An O atom (bonded to 2 Ga and 1 Zn; 3.44 Å from the defect) at interstitial H (charge +1; as a hydroxyl; nearest metals Ga at 2.3 Å, Ga at 2.5 Å, In at 3.2 Å, Ga at 3.4 Å and In at 3.5 Å) in a-InGaZnO4 model prepared by cooling at 270 K/ps was studied in HSE06 on r2SCAN geometries (remark: such values missed their lab check; a learned potential made the glass; includes a lasting rearrangement of the glass), where its C_Q(¹⁷O) equals -4.47 MHz.